Calculated properties

## tetragonal intermetallic ScPt<sub>4</sub>ZnGa<sub>2</sub> (P4/mmm)
r2SCAN results
calculated band gap including spin-orbit coupling: 0.00 eV